When a sheet of Ge2Bi2InGaSe8 is calculated with HSE06 (remark: doubtful: it includes the strain energy of another functional's geometry), the mixing energy relative to isostructural GeBiInSe4 and GeBiGaSe4 sheets is 5.243 meV atom⁻¹.